Computed values

When a (1 1 0)-oriented surface of WCrFeAl (F-43m, No. 216) (t_film = 4.1 Å) is calculated with r2SCAN, the computed band-gap energy is 0.0 eV.
We ran PBEsol on a (1 1 0)-oriented surface of SrMg2CrN4 (Pmn2_1, No. 31) (t_film = 8.8 Å) and found that its ionization potential is 2.9 eV.
We ran HSE06 on a (1 1 0)-oriented surface of Fe2Pd8Au (C2/m, No. 12) (t_film = 11.2 Å) and found that its work function φ is 4.5 eV.
We ran r²SCAN+SOC on HfRh6Sn (P4/mmm, No. 123) and found that its DOS within ~0.4 eV of E_F is 0.849 states/eV per atom.
When a (11-20)-oriented surface of In3Cu2Co2Sb3 (P3m1, No. 156) (t_film = 6.2 Å) is calculated with LDA, the DOS within ~0.2 eV of E_F is 0.500 states/eV per atom.
We ran MS-PBEl on platinum at the calcium position in Ca2Al2O5 (Ima2, No. 46) (1/8 substitution) and found that its computed maximum gap around the Fermi energy is 2.156 eV and its computed energy gap between occupied and unoccupied states is 2.156 eV.
When YSi2 (phase not stated) is measured, the work function is 3 eV. We ran r2SCAN on a (10-11)-oriented surface of YSi2 (P6/mmm, No. 191) (t_film = 13.1 Å) and found that its work function φ is 4.0 eV.
When a neutral indium vacancy (next to 1 As and 3 P) in In3Ga3P2As4 (P3m1, No. 156) (simulation box of 48 atoms) is calculated with r2SCAN, the mean outward displacement of first-shell atoms from the defect site is -0.145 Å and the max. displacement of host atoms is 0.204 Å.